At the transition-state theory on optB88-vdW//r²SCAN+rVV10 level, the reaction [C5H14NSi]* + Hf(OtBu)4 → OtBu* + [C5H14NSi]Hf(OtBu)3* (Hf(OtBu)4 = tetrakis(tert-butoxo)hafnium) at a full inhibitor layer of (dimethylamino)trimethylsilane (bound by SiMe3(NMe2) → SiC5H14N* + ½ H2; 1.9 per nm²), less one molecule per cell, on clean Ru(0001) surface (1.57 nm² cell, gas at 10 Pa) (remark: not checked against measurements; from a constrained structure, not a true saddle; the final products' energy is unknown; with estimated vibrations) shows a log10 of the net rate per site in s⁻¹, ignoring competing reactions (150 °C) of -21.6, a log10 of the net rate per site in s⁻¹, ignoring competing reactions (250 °C) of -18.3 and a log10 of the net rate per site in s⁻¹, ignoring competing reactions (350 °C) of -16.2. At the transition-state theory on optB88-vdW//r²SCAN+rVV10 level, the reaction [C2H3O2]* + RuCp2 → C5H5* + [C2H3O2]Ru(C5H5)* (RuCp2 = bis(cyclopentadienyl)ruthenium) at a full inhibitor layer of acetic acid (bound by AcOH → C2H3O2* + ½ H2; 5.6 per nm²) on bare (100) face of TiN (1.78 nm² cell, gas at 10 Pa) (remark: not checked against measurements; from a constrained structure, not a true saddle; the final products' energy is unknown; with estimated vibrations) shows a log10 of the net rate per site in s⁻¹, ignoring competing reactions (150 °C) of -39.9, a log10 of the net rate per site in s⁻¹, ignoring competing reactions (250 °C) of -32.2 and a log10 of the net rate per site in s⁻¹, ignoring competing reactions (350 °C) of -27.0. At the transition-state theory on rev-vdW-DF2//r²SCAN+rVV10 level, the reaction O-H* + Ru(dmpd)2 → O-Ru(dmpd)* + Hdmpd (Ru(dmpd)2 = bis(2,4-dimethylpentadienyl)ruthenium) at a full inhibitor layer of bis(dimethylamino)dimethylsilane (bound by SiMe2(NMe2)2 + H* → SiC4H12N* + C2H7N; 0.7 per nm²) on methylated a-SiO2 representing SiOCH, with surface densities of 2.8 nm⁻² for Si-CH3 and 1.4 nm⁻² for OH (1.45 nm² cell, gas at 10 Pa) (remark: not checked against measurements; a higher saddle may lie on the way; from a constrained structure, not a true saddle; one patch of a glass that a learned potential made; the slab may have a lower form; the true top may be higher; with estimated vibrations) shows a log10 of the net rate per site in s⁻¹, ignoring competing reactions (150 °C) of -28.2, a log10 of the net rate per site in s⁻¹, ignoring competing reactions (250 °C) of -23.0 and a log10 of the net rate per site in s⁻¹, ignoring competing reactions (350 °C) of -19.4. According to transition-state theory on optB88-vdW//r²SCAN+rVV10, the reaction O-H* + Hf(NEtMe)4 → O-Hf(NEtMe)3* + HNEtMe (Hf(NEtMe)4 = tetrakis(ethylmethylamido)hafnium) at a full inhibitor layer of bis(dimethylamino)dimethylsilane (bound by SiMe2(NMe2)2 + H* → SiC4H12N* + C2H7N; 1.7 per nm²), less one molecule per cell, on amorphous HfO2 with 6.7 OH per nm² (1.19 nm² cell, gas at 10 Pa) (remark: not checked against measurements; crowded by its periodic images; one patch of a glass that a learned potential made; other bonds change too; with estimated vibrations) has a log10 of the net rate per site in s⁻¹, ignoring competing reactions (150 °C) of 4.1, a log10 of the net rate per site in s⁻¹, ignoring competing reactions (250 °C) of 4.1 and a log10 of the net rate per site in s⁻¹, ignoring competing reactions (350 °C) of 4.0. According to transition-state theory on optB88-vdW//r²SCAN+rVV10, the reaction MoCl5 → MoCl4* + Cl* at a full inhibitor layer of pivalic acid (bound by tBuCOOH → C5H9O* + O* + ½ H2; 2.6 per nm²) on clean Mo(110) surface (1.54 nm² cell, gas at 10 Pa) (remark: not checked against measurements; from a constrained structure, not a true saddle; other bonds change too; the adsorbed precursor is ionized, so this holds only at about one per cell; the inhibitors move aside, over an unknown barrier; the product can fall back, so it assumes a further step that takes 1 s; the top may be a constrained point on the way into the layer; with estimated vibrations) has a log10 of the net rate per site in s⁻¹, ignoring competing reactions (250 °C) of 1.6, a log10 of the net rate per site in s⁻¹, ignoring competing reactions (400 °C) of -1.9 and a log10 of the net rate per site in s⁻¹, ignoring competing reactions (550 °C) of -4.1. At the transition-state theory on r²SCAN+rVV10 level, the reaction O-[C4H12NSi]* + Hf(NMe2)4 → O-Hf(NMe2)3* + [C4H12NSi]NMe2 (Hf(NMe2)4 = tetrakis(dimethylamido)hafnium) at a full inhibitor layer of bis(dimethylamino)dimethylsilane (bound by SiMe2(NMe2)2 + H* → SiC4H12N* + C2H7N; 2.0 per nm²) on beta-Si3N4 (0001) with 6.0 OH and 6.0 NH groups per nm² (1.50 nm² cell, gas at 10 Pa) (remark: not checked against measurements; from a constrained structure, not a true saddle; the final products' energy is unknown; the slab has a lower form; with estimated vibrations) shows a log10 of the net rate per site in s⁻¹, ignoring competing reactions (150 °C) of -37.6, a log10 of the net rate per site in s⁻¹, ignoring competing reactions (250 °C) of -31.0 and a log10 of the net rate per site in s⁻¹, ignoring competing reactions (350 °C) of -26.5. At the transition-state theory on optB88-vdW//r²SCAN+rVV10 level, the reaction Ru(EtCp)(dmpd) → Ru(EtCp)* + dmpd* (Ru(EtCp)(dmpd) = (2,4-dimethylpentadienyl)(ethylcyclopentadienyl)ruthenium) on bare Cu(111) (0.88 nm² cell, gas at 10 Pa) (remark: r2SCAN+rVV10 missed its lab check on sticking probabilities; a higher saddle may lie on the way; a structure isn't fully relaxed; crowded by its periodic images; the product can fall back, so it assumes a further step that takes 1 s; the saddle covers only part of the step; with estimated vibrations) shows a log10 of the net rate per site in s⁻¹, ignoring competing reactions (150 °C) of -13.1, a log10 of the net rate per site in s⁻¹, ignoring competing reactions (250 °C) of -13.1, a log10 of the net rate per site in s⁻¹, ignoring competing reactions (350 °C) of -13.3 and a log10 of the net rate per site in s⁻¹, ignoring competing reactions (450 °C) of -13.4. According to transition-state theory on rev-vdW-DF2//r²SCAN+rVV10, the reaction Ru(tmm)(CO)3 → Ru(tmm)(CO)2* + CO (Ru(tmm)(CO)3 = tricarbonyl(trimethylenemethane)ruthenium) at a full inhibitor layer of bis(dimethylamino)dimethylsilane (bound by SiMe2(NMe2)2 + H* → SiC4H12N* + C2H7N; 2.3 per nm²) on hydroxylated m-ZrO2(-111) with 4.5 bridging OH/nm² (1.33 nm² cell, gas at 10 Pa) (remark: not checked against measurements; from a constrained structure, not a true saddle; the final products' energy is unknown; the reference layer relaxed to a lower form; with estimated vibrations) has a log10 of the net rate per site in s⁻¹, ignoring competing reactions (150 °C) of -68.6, a log10 of the net rate per site in s⁻¹, ignoring competing reactions (250 °C) of -55.6 and a log10 of the net rate per site in s⁻¹, ignoring competing reactions (350 °C) of -46.8. At the transition-state theory on HSE06-D3(BJ)//r²SCAN+rVV10 level, the reaction MoCl5 → MoCl4* + Cl* at a full inhibitor layer of pyrrole (bound by pyrrole + OH* → C4H4N* + H2O; 2.7 per nm²) on non-crystalline Al2O3 with 7.2 surface OH groups per square nanometer (1.11 nm² cell, gas at 10 Pa) (remark: not checked against measurements; its electronic state is in doubt; one patch of a glass that a learned potential made; the product can fall back, so it assumes a further step that takes 1 s; the slab has a lower form; with estimated vibrations) shows a log10 of the net rate per site in s⁻¹, ignoring competing reactions (250 °C) of -8.9, a log10 of the net rate per site in s⁻¹, ignoring competing reactions (400 °C) of -9.6 and a log10 of the net rate per site in s⁻¹, ignoring competing reactions (550 °C) of -10.4. At the transition-state theory on HSE06-D3(BJ)//r²SCAN+rVV10 level, the reaction Ge-H* + SiH3Cl → Ge-Cl* + SiH4 on H-terminated Ge(100)-(2×1), one H per surface dimer atom (1.28 nm² cell, gas at 10 Pa) (remark: r2SCAN+rVV10 missed its lab check on sticking probabilities; a lower path may exist) shows a log10 of the net rate per site in s⁻¹, ignoring competing reactions (150 °C) of -13.6, a log10 of the net rate per site in s⁻¹, ignoring competing reactions (250 °C) of -10.7, a log10 of the net rate per site in s⁻¹, ignoring competing reactions (350 °C) of -8.7 and a log10 of the net rate per site in s⁻¹, ignoring competing reactions (450 °C) of -7.2. According to transition-state theory on ωB97M-V//r²SCAN+rVV10, the reaction Mo(MeCp)(CO)2(NO) → Mo(MeCp)(CO)(NO)* + CO (Mo(MeCp)(CO)2(NO) = dicarbonyl(methylcyclopentadienyl)(nitrosyl)molybdenum) on AlN(0001), with NH2 on three in four of the top Al atoms and NH3 on the rest (1.00 nm² cell, gas at 10 Pa) (remark: r2SCAN+rVV10 missed its lab check on sticking probabilities; the polar slab has an unscreened field) has a log10 of the net rate per site in s⁻¹, ignoring competing reactions (150 °C) of -10.5, a log10 of the net rate per site in s⁻¹, ignoring competing reactions (250 °C) of -8.7, a log10 of the net rate per site in s⁻¹, ignoring competing reactions (350 °C) of -7.5 and a log10 of the net rate per site in s⁻¹, ignoring competing reactions (450 °C) of -6.6. At the transition-state theory on optB88-vdW//r²SCAN+rVV10 level, the reaction Mo(cht)(CO)3 → Mo(cht)(CO)2* + CO* (Mo(cht)(CO)3 = tricarbonyl(cycloheptatriene)molybdenum) at a full inhibitor layer of 3-hexyne (bound by hexyne → C6H9* + ½ H2; 3.4 per nm²) on bare W(110) (1.48 nm² cell, gas at 10 Pa) (remark: not checked against measurements; a product has no bond to the surface, and might desorb; an unconfirmed saddle; the product can fall back, so it assumes a further step that takes 1 s; with estimated vibrations) shows a log10 of the net rate per site in s⁻¹, ignoring competing reactions (150 °C) of -26.8, a log10 of the net rate per site in s⁻¹, ignoring competing reactions (250 °C) of -25.2 and a log10 of the net rate per site in s⁻¹, ignoring competing reactions (350 °C) of -24.1.